Computed values

Q: What does rev-vdW-DF2 give for zirconium trichloride (ZrCl₃) in P6₃/mcm, no. 193?
A: The magnetization M is 0.00 μB/atom.

Q: What does DFT-PBEsol give for LiCa2Al in P4/mmm?
A: The magnetization M is 0.00 μB/atom.

Q: What does DFT (r2SCAN) give for CaSn₃ intermetallic in Pm-3m, no. 221?
A: The magnetization M is 0.00 μB/atom.

Q: What does r²SCAN+rVV10 give for lead ferrocyanide (Pb₂Fe(CN)₆) in P-3, no. 147?
A: The magnetization M is 0.00 μB/atom.